Simulation summary

Zr2S [P63/mmc]; PET-OMAD-S (machine-learned potential); volume per atom 19.7 Å3/atom
HfSe2Br2 [C2/m]; MACE-MPA-0+D3(BJ) (machine-learned potential); volume per atom 26.7 Å3/atom